Simulation summary

amorphous Ga-Zn mixed oxide with a molar Ga-to-Zn ratio of 2:1, Ga atom (bonded to 4 O at 1.81 to 1.87 Å) (the 2nd highest in coupling of 3 such), non-defective cell, melt-quench realization 5
functional: r2SCAN with semicore states
remark: such values missed their lab check; a learned potential made the glass
C_Q (e²qQ/h) of ⁷¹Ga: 16.4 MHz

amorphous In-Ga mixed oxide with a molar In-to-Ga ratio of 1:5, Ga atom (with a share of the trapped electrons; neighbours O at 1.89, 1.94 and 1.96 Å; nearest metal Ga at 2.55 Å; 1.41 Å from the defect) at an O vacancy (charge 0; the missing O was bonded to 3 Ga; nearest metals Ga at 1.4 Å, Ga at 1.7 Å, Ga at 2.8 Å, Ga at 3.1 Å and Ga at 3.3 Å)
functional: HSE06 on r2SCAN geometries
remark: such values missed their lab check; a learned potential made the glass; includes a lasting rearrangement of the glass; the sign means little, as η is near 1
C_Q (e²qQ/h) of ⁷¹Ga: 20.2 MHz
electric field gradient asymmetry parameter: 0.94

a-InGaZnO₄ (cooling rate 3 K/ps), Ga atom (bonded to 4 O; 3.06 Å from the defect) at an O vacancy with one H 3.4 Å away (charge -1; as H on metal; the missing O was bonded to 2 Ga and 2 Zn; the metals nearest to the vacant site are Zn at 1.3 Å, Zn at 1.6 Å, Ga at 2.3 Å, In at 2.8 Å and Ga at 3.2 Å)
functional: r2SCAN meta-GGA
remark: such values missed their lab check; a learned potential made the glass; it may ionize in a larger cell; metals trap two of the electrons, and in HSE06 such forms are almost never as stable as charge +1; the sign means little, as η is near 1
C_Q (e²qQ/h) of ⁷¹Ga: -6.4 MHz
electric field gradient asymmetry parameter: 1

amorphous phase of In-Ga-Zn-O with 2:3:1 cation stoichiometry, Ga atom (bonded to 4 O; 3.71 Å from the defect) at interstitial H (charge -1; as a hydroxyl; nearest metals Ga at 2.4 Å, Zn at 2.6 Å, In at 2.8 Å, Ga at 3.0 Å and Ga at 3.1 Å)
functional: LAK on r2SCAN geometries
remark: such values missed their lab check; a learned potential made the glass; metals trap two of the electrons, and in HSE06 such forms are almost never as stable as charge +1; includes a lasting rearrangement of the glass
C_Q (e²qQ/h) of ⁷¹Ga: 13.5 MHz

amorphous Ga-Zn mixed oxide with a molar Ga-to-Zn ratio of 5:1, Ga atom (bonded to 5 O at 1.85 to 2.22 Å), non-defective cell, melt-quench realization 5
functional: LAK on r2SCAN geometries
remark: such values missed their lab check; a learned potential made the glass
C_Q (e²qQ/h) of ⁷¹Ga: 22.7 MHz

amorphous phase of In-Ga-Zn-O with 2:1:2 cation stoichiometry, Ga atom (bonded to 5 O at 1.90 to 2.00 Å), non-defective cell, melt-quench realization 6
functional: LAK on r2SCAN geometries
remark: such values missed their lab check; a learned potential made the glass
C_Q (e²qQ/h) of ⁷¹Ga: 12.0 MHz

amorphous In-Ga mixed oxide with a molar In-to-Ga ratio of 1:1, Ga atom (bonded to 4 O at 1.84 to 1.89 Å), non-defective cell, melt-quench realization 5
functional: r2SCAN with semicore states
remark: such values missed their lab check; a learned potential made the glass
C_Q (e²qQ/h) of ⁷¹Ga: 9.9 MHz

amorphous In-Ga oxide (In:Ga = 1:2), Ga atom (bonded to 4 O; to 5 O without the defect; 2.11 Å from the defect) at an O vacancy (charge +2; the missing O was bonded to 3 Ga; nearest metals Ga at 1.8 Å, Ga at 2.1 Å, Ga at 2.8 Å, In at 3.1 Å and Ga at 3.5 Å)
functional: LAK on r2SCAN geometries
remark: such values missed their lab check; a learned potential made the glass
C_Q (e²qQ/h) of ⁷¹Ga: -21.8 MHz

amorphous In-Ga mixed oxide with a molar In-to-Ga ratio of 3:1, Ga atom (bonded to 4 O; 3.82 Å from the defect) at an O vacancy with one H 2.3 Å away (charge -1; as H on metal; the missing O was bonded to 4 In; the metals nearest to the vacant site are Ga at 1.6 Å, In at 2.2 Å, In at 2.3 Å, In at 2.6 Å and In at 3.7 Å)
functional: LAK on r2SCAN geometries
remark: such values missed their lab check; a learned potential made the glass; it may ionize in a larger cell; metals trap two of the electrons, and in HSE06 such forms are almost never as stable as charge +1
C_Q (e²qQ/h) of ⁷¹Ga: 25.3 MHz

amorphous In-Ga mixed oxide with a molar In-to-Ga ratio of 2:1, Ga atom (neighbours O at 1.95, 1.98, 1.99, 1.99 and 2.01 Å; H at 1.75 Å; nearest metal In at 2.97 Å; 1.75 Å from the defect) at an O vacancy holding one H (charge -1; as H on metal; the missing O was bonded to 2 In and 1 Ga; nearest metals Ga at 1.5 Å, In at 2.0 Å, In at 2.6 Å, In at 3.2 Å and Ga at 3.2 Å)
functional: r2SCAN meta-GGA
remark: such values missed their lab check; a learned potential made the glass; it may ionize in a larger cell; metals trap two of the electrons, and in HSE06 such forms are almost never as stable as charge +1
C_Q (e²qQ/h) of ⁷¹Ga: 7.7 MHz
electric field gradient asymmetry parameter: 0.55

amorphous phase of In-Ga-Zn-O with 1:4:1 cation stoichiometry, Ga atom (bonded to 5 O at 1.83 to 2.18 Å), non-defective cell, melt-quench realization 7
functional: LAK on r2SCAN geometries
remark: such values missed their lab check; a learned potential made the glass
C_Q (e²qQ/h) of ⁷¹Ga: -32.3 MHz

amorphous Ga-Zn mixed oxide with a molar Ga-to-Zn ratio of 1:1, Ga atom (neighbours O at 1.86, 1.87, 1.88, 2.09 and 2.15 Å; nearest metal Zn at 2.90 Å; 2.61 Å from the defect) at interstitial H (charge +1; as a hydroxyl; nearest metals Ga at 2.4 Å, Zn at 2.6 Å, Zn at 2.6 Å, Ga at 2.6 Å and Zn at 2.7 Å)
functional: LAK on r2SCAN geometries
remark: such values missed their lab check; a learned potential made the glass
C_Q (e²qQ/h) of ⁷¹Ga: 20.4 MHz
electric field gradient asymmetry parameter: 0.14

amorphous Ga-Zn mixed oxide with a molar Ga-to-Zn ratio of 1:2, Ga atom (bonded to 4 O; 2.61 Å from the defect) at interstitial H (charge -1; as a hydroxyl; nearest metals Ga at 2.3 Å, Zn at 2.4 Å, Ga at 2.6 Å, Ga at 2.7 Å and Zn at 2.8 Å)
functional: r2SCAN meta-GGA
remark: such values missed their lab check; a learned potential made the glass; it may ionize in a larger cell; metals trap two of the electrons, and in HSE06 such forms are almost never as stable as charge +1
C_Q (e²qQ/h) of ⁷¹Ga: 22.6 MHz
electric field gradient asymmetry parameter: 0.35

amorphous phase of In-Ga-Zn-O with 4:1:1 cation stoichiometry, Ga atom (bonded to 5 O; 3.88 Å from the defect) at interstitial H (charge -1; as a hydroxyl; nearest metals Zn at 2.4 Å, In at 2.6 Å, In at 2.7 Å, In at 3.0 Å and In at 3.3 Å)
functional: HSE06 on r2SCAN geometries
remark: such values missed their lab check; a learned potential made the glass; metals trap two of the electrons, and in HSE06 such forms are almost never as stable as charge +1; includes a lasting rearrangement of the glass; the sign means little, as η is near 1
C_Q (e²qQ/h) of ⁷¹Ga: 17.5 MHz

am-Ga₂O₃, Ga atom (bonded to 4 O at 1.83 to 1.89 Å), non-defective cell, melt-quench realization 5
functional: r2SCAN with semicore states
remark: such values missed their lab check; a learned potential made the glass; the sign means little, as η is near 1
C_Q (e²qQ/h) of ⁷¹Ga: 16.3 MHz

amorphous phase of In-Ga-Zn-O with 1:2:1 cation stoichiometry, Ga atom (bonded to 4 O; 2.83 Å from the defect) at an O vacancy (charge 0; the missing O was bonded to 2 Ga and 1 Zn; nearest metals Zn at 1.6 Å, Ga at 1.7 Å, Ga at 2.3 Å, Ga at 2.8 Å and Zn at 3.7 Å)
functional: LAK on r2SCAN geometries
remark: such values missed their lab check; a learned potential made the glass; the sign means little, as η is near 1
C_Q (e²qQ/h) of ⁷¹Ga: 21.1 MHz

amorphous phase of In-Ga-Zn-O with 2:1:1 cation stoichiometry, Ga atom (with a share of the trapped electrons; neighbours O at 1.84, 1.87 and 1.88 Å; nearest metal In at 2.64 Å; 1.71 Å from the defect) at an O vacancy with one H 2.3 Å away (charge -1; as H on metal; the missing O was bonded to 1 In and 2 Ga; the metals nearest to the vacant site are Ga at 1.7 Å, In at 1.7 Å, Ga at 2.2 Å, Zn at 3.2 Å and In at 3.2 Å)
functional: LAK on r2SCAN geometries
remark: such values missed their lab check; a learned potential made the glass; it may ionize in a larger cell; metals trap two of the electrons, and in HSE06 such forms are almost never as stable as charge +1
C_Q (e²qQ/h) of ⁷¹Ga: 17.0 MHz
electric field gradient asymmetry parameter: 0.57

amorphous phase of In-Ga-Zn-O with 5:1:3 cation stoichiometry, Ga atom (bonded to 4 O; 3.16 Å from the defect) at an O vacancy (charge 0; the missing O was bonded to 2 In, 1 Ga and 1 Zn; nearest metals In at 1.7 Å, In at 1.9 Å, Zn at 2.6 Å, Ga at 3.2 Å and Ga at 3.3 Å)
functional: HSE06 on r2SCAN geometries
remark: such values missed their lab check; a learned potential made the glass
C_Q (e²qQ/h) of ⁷¹Ga: 15.6 MHz

amorphous In-Ga-Zn oxide (In:Ga:Zn = 1:3:2), Ga atom (with a share of the trapped electrons; neighbours O at 1.82, 1.86 and 2.05 Å; nearest metal In at 2.57 Å; 2.34 Å from the defect) at interstitial H (charge -1; as a hydroxyl; nearest metals Ga at 2.3 Å, Zn at 2.4 Å, Zn at 2.7 Å, In at 2.8 Å and Ga at 2.8 Å)
functional: LAK on r2SCAN geometries
remark: such values missed their lab check; a learned potential made the glass; metals trap two of the electrons, and in HSE06 such forms are almost never as stable as charge +1; includes a lasting rearrangement of the glass
C_Q (e²qQ/h) of ⁷¹Ga: 34.8 MHz
electric field gradient asymmetry parameter: 0.54

amorphous phase of In-Ga-Zn-O with 3:2:1 cation stoichiometry, Ga atom (bonded to 5 O; 2.66 Å from the defect) at an O vacancy holding two H (charge +2; as one H on metal and a hydroxyl; the missing O was bonded to 2 In and 2 Ga; nearest metals Ga at 1.7 Å, In at 2.3 Å, In at 2.4 Å, Ga at 2.6 Å and In at 3.5 Å)
functional: r2SCAN meta-GGA
remark: such values missed their lab check; a learned potential made the glass
C_Q (e²qQ/h) of ⁷¹Ga: -18.3 MHz
electric field gradient asymmetry parameter: 0.43